Calculations on CH3OH adsorbed on Ru(0001) precovered with 1.3 dmpd per nm² (1.59 nm² cell, dmpd: 2,4-dimethylpentadienyl) with rev-vdW-DF2 yield a shortest adsorbate-to-substrate O–Ru bond distance of 2.32 angstrom, a r(C–H) within the adsorbate of 1.10 angstrom, a r(C–O) within the adsorbate of 1.45 angstrom and a r(O–H) within the adsorbate of 0.99 angstrom.